DFT results

MgCdZn<sub>2</sub>O<sub>4</sub> [C2, monoclinic], ordered, space group C2
functional: DFT-PBE
remark: doubtful: it relaxed to a cell whose proportions differ from the given one's by over 8%
electron effective mass: 0.20 m_e

Sn<sub>2</sub>BiTaO<sub>6</sub> [R-3, rhombohedral]
functional: LAK
electron effective mass: 1.06 m_e